| Crystal | Symmetry | System | Functional | Remark | Result |
|---|---|---|---|---|---|
| Hf5Te4 | I4/m, No. 87 | Pt atom occupying a Hf lattice site (12-fold site), x_Pt = 4% | HSE06 hybrid DFT | - | D(E) averaged from about 0.4 eV below to about 0.4 eV above EF 0.430 states/eV per atom |
| tetragonal PbTiO3 | P4mm | Mg substituting for Ti, 1 in 8 | r²SCAN+rVV10 | - | substitution energy 5.73 eV |
| ZrPt2S3Se3 | P3m1, No. 156 | As atom occupying a Se lattice site (site 2 of 3), sublattice concentration 1/12 | optB88-vdW | - | theoretical energy gap between occupied and unoccupied states 0.000 eV |
| Ta10Nb3 | P-1 | - | r²SCAN+SOC | - | D(E) averaged from about 0.4 eV below to about 0.4 eV above EF 1.302 states/eV per atom |
| BaAlSnH | - | slab cut parallel to the (11-20) plane, ~11 Å thick, indexed on the ordered crystal's axes | HSE06 hybrid DFT | - | electron affinity χ 3.39 eV |
| Bi2Sb2Se3Te3 | - | neutral Sb on the Te site (3-fold site) in a sheet, cell size N_atoms = 20 | r2SCAN meta-GGA | doubtful | ionization energy 5.28 eV |
| ordered ScAs0.25Sb0.75 | Cmmm, No. 65 | Se atom occupying a Sb lattice site (site 2 of 2), sublattice concentration 1/12 | r²SCAN+D3(BJ) | doubtful: it includes the strain energy of another functional's geometry | substitution energy -1.77 eV |
| LaTlI | - | Sc atom occupying a La lattice site in a sheet, sublattice concentration 1/8 | HSE06 hybrid DFT | doubtful: a reported test of magnetic order or of stability may not show what is said of it | substitution energy 1.46 eV |